Computed values

compound & space group & system & theory & remark & formation energy E_f [eV] \\
\hline
ZnGaBi & F-43m, no. 216 & neutral bismuth-on-gallium antisite defect, vs. pure elements, 24 atoms/cell & r2SCAN+SOC & doubtful & 0.74 \\
KZnB3O6 & P-1 & neutral O vacancy (site 4 of 6), 44-atom cell, from the pure elements & MACE-MPA-0 (machine-learned potential) & - & 6.17 \\